substrate-free film of 3 cation layers cut parallel to (0001) from a wurtzite-type AlN crystal (P63mc), 2×2 cell, with 1 × (N³⁻ added on the positive face and N³⁻ taken off on the negative face) per 33 Å² cell by r2SCAN+rVV10 (remark: not checked against measurements) -> film-center polar displacement along the bulk polar direction divided by the bulk polar displacement 94 %, abs. IP polar displacement, cations vs. anions, film center 0.002 Å, polar cation shift u$_⊥$ w.r.t. anions (film center, toward the + face) 0.555 Å
O vacancy near the HfO$_2$/SiO$_2$/Si$_{0.75}$Ge$_{0.25}$(001) interface (Si$_{0.75}$Ge$_{0.25}$ strained to Si), 0.3 Å into the Si0.75Ge0.25 from interface 1, the upper (001) face of Si0.75Ge0.25 against SiO2, total charge 0, reaction: among the atoms of Si-Si + HCl, a step that breaks Si-Si and O-H and forms Si-H and Si-H by RPBE (remark: one path at one site in one model; a more direct path may be much lower; not checked against measurements) -> forward reaction barrier 1.74 eV
gas-phase dissociation InMe2(NHMe) → InMe2 + NHMe by PBE0-D3(BJ)//ωB97X-D3(BJ) (remark: not checked against measurements) -> bond dissociation energy at 0 K 2.79 eV
electron-impact ion-pair formation of Ga⁺ and O⁻ from gas-phase GaO by B2GP-PLYP-D3(BJ)//ωB97X-D3(BJ) (remark: not checked against measurements) -> E$_{th}$ (thermochemical, 0 K) 8.56 eV
indium phosphide (InP) [F$\bar{4}$3m], Sn on P's site at the antiphase boundary on (110), laterally displaced from the ideal structure, net charge -1 e (e > 0) by DFT-r2SCAN (remark: not checked against measurements; the reference site may not be converged) -> segregation energy at the site closest to the fault plane (negative = bound) -0.607 eV
NaCl-type rhodium monohydride by rev-vdW-DF2 (remark: not checked against measurements) -> Gibbs free energy of formation at 200 °C from solid Rh and H$_2$ gas at 1 bar (harmonic approximation) 0.156 eV/atom, Gibbs free energy of formation at 300 °C from solid Rh and H$_2$ gas at 1 bar (harmonic approximation) 0.179 eV/atom, Gibbs free energy of formation at 400 °C from solid Rh and H$_2$ gas at 1 bar (harmonic approximation) 0.201 eV/atom
a single Ta adatom on Cu(111), unreacted with the surface by RPBE (remark: the same calculation in r2SCAN+rVV10 missed its lab check) -> E$_b$ = E$_{slab}$ + E$_{atom}$ − E$_{slab}$+atom 3.33 eV
amorphous indium-zinc oxide (1:1 In:Zn), Zn atom (neighbours O at 1.86, 2.00, 2.02 and 2.05 Å; nearest metal Zn at 3.01 Å), quenched sample no. 1, free of defects by HSE06 ΔSCF on r2SCAN geometries (remark: not checked against measurements; a learned potential made the glass) -> Zn 2p core-level shift (CLS) from the mean Zn binding energy in the pristine film -0.32 eV
w-Al$_{0.83}$Sc$_{0.17}$N:Ga with Ga at 8.33% of cation sites, fully relaxed, single Al$_{36}$Sc$_8$Ga$_4$N$_{48}$ SQS, single domain by r2SCAN+rVV10 (remark: this method missed its lab check) -> piezoelectric charge constant d33 9.6 pm/V, piezoelectric charge constant d31 -3.7 pm/V, piezoelectric charge constant d15 -2.8 pm/V, piezoelectric strain coefficient d33,f of a laterally clamped film, along c 6.40 pm/V
bare (0001) surface of α-Al$_2$O$_3$, reaction Al(acac)* + Hacac(g) → Al(acac)2* + H* (on O) at a top Al atom (originally bonded to 3 O), 1.37 nm² slab cell by RPBE//r2SCAN+rVV10 (remark: not checked against measurements; a state may be metastable; crowded by its periodic images) -> ligand-uptake reaction energy -1.10 eV
bare cubic TaN(100), distorted, C atom (bonded to 3 H and Si, and to Ta of the surface) of intact adsorbed SiMe2(NMe2)2, coverage 0.65 per nm² by r2SCAN ΔSCF on r2SCAN+rVV10 geometries (remark: its lab check passed, but had no case like this; the thin slab distorts; the surface is metastable, as it has a lower form; partly dissociated, with a bond stretched by over 18%; the slab is probably too thin, so it may be 0.4 eV off) -> binding energy E$_b$ of the carbon 1s level with respect to the Fermi energy after calibration to one experimental line 285.37 eV
low-density amorphous InGaZnO$_4$ (4.75 g/cm³), In atom (bonded to 5 O; 3.65 Å from the defect) at interstitial H (charge -1; as a hydroxyl; nearest metals Ga at 2.4 Å, Ga at 2.5 Å, Zn at 2.5 Å, Zn at 3.2 Å and In at 3.4 Å) by DFT-r2SCAN (remark: such values missed their lab check, which had only other elements; a learned potential made the glass; metals trap two of the electrons, and in HSE06 such forms are almost never as stable as charge +1; includes a lasting rearrangement of the glass; the sign means little, as η is near 1) -> ¹¹⁵In quadrupole coupling C_Q (eQV_zz/h) 263 MHz, EFG asymmetry parameter η 0.97